Computed values

When Hg2NbBr5 [I4mm] is calculated with r2SCAN+rVV10, the calculated SOC-corrected band gap is 0.00 eV.

We ran r²SCAN on Sn$_{2}$TaNbS$_{4}$ [P$\bar{6}$m2] and found that its calculated SOC-corrected band gap is 0.00 eV.

When CaSn$_{2}$As$_{2}$ [R$\bar{3}$m] is calculated with HSE, the calculated SOC-corrected band gap is 0.00 eV.

When MnRuPdSn [I$\bar{4}$m2] is calculated with r²SCAN, the calculated SOC-corrected band gap is 0.00 eV.

We ran HSE on PtInS [Pmn2$_{1}$] and found that its calculated SOC-corrected band gap is 0.00 eV.

We ran r2SCAN+rVV10 on La$_{4}$Cu$_{3}$Sb$_{8}$ [P$\bar{4}$m2] and found that its calculated SOC-corrected band gap is 0.00 eV.

We ran r2SCAN+rVV10 on Y$_{8}$SnBi$_{5}$ [I$\bar{4}$] and found that its calculated SOC-corrected band gap is 0.00 eV.

We ran r²SCAN on TaFe$_{2}$Ir [P4/mmm] and found that its calculated SOC-corrected band gap is 0.00 eV.

When TiWB$_{2}$ [Pmc2$_{1}$] is calculated with r²SCAN, the calculated SOC-corrected band gap is 0.00 eV.

When BaPd$_{3}$Bi [Imma] is calculated with r2SCAN+rVV10, the calculated SOC-corrected band gap is 0.00 eV.

When Zr3Ta2Ge3 [P63/mcm] is calculated with r²SCAN, the calculated SOC-corrected band gap is 0.00 eV.

We ran r²SCAN on Nd$_{2}$Tl [P6$_{3}$/mmc] (remark: 4f levels left out) and found that its calculated SOC-corrected band gap is 0.00 eV.

We ran HSE on Ba$_{8}$Bi$_{4}$Zr$_{3}$O$_{24}$ [I4/mmm] and found that its calculated SOC-corrected band gap is 3.24 eV.

We ran r2SCAN+rVV10 on Rb3U3NpS8 [R-3m] and found that its calculated SOC-corrected band gap is 0.00 eV.

When V$_{2}$WRu [P4/mmm] is calculated with r²SCAN, the calculated SOC-corrected band gap is 0.00 eV.

We ran r²SCAN on HfTa$_{3}$Fe$_{8}$ [R3m] and found that its calculated SOC-corrected band gap is 0.00 eV.